First-principles data

According to DFT-r2SCAN, NaCu₂HgF₈ (I422) has a modulus of the Cu atomic spin moment with SO coupling of 0.40 μB and a net spin magnetic moment including spin–orbit interaction of 1.00 μB per formula unit.
At the DFT-r2SCAN level, LiNp₂F₈ (C2/m) shows a modulus of the Np atomic spin moment with SO coupling of 2.91 μB and a net spin magnetic moment including spin–orbit interaction of 6.74 μB per formula unit.
At the r2SCAN+U level, NiPtCrO6 (P-31c) shows a modulus of the Ni atomic spin moment with SO coupling of 1.76 μB, a modulus of the Pt atomic spin moment with SO coupling of 0.28 μB, a modulus of the Cr atomic spin moment with SO coupling of 1.75 μB, a modulus of the O atomic spin moment with SO coupling of 0.29 μB and a net spin magnetic moment including spin–orbit interaction of 1.89 μB per formula unit.
According to DFT-r2SCAN, K₃Sr₂IrO₆ (C2/m) has a modulus of the Ir atomic spin moment with SO coupling of 0.78 μB.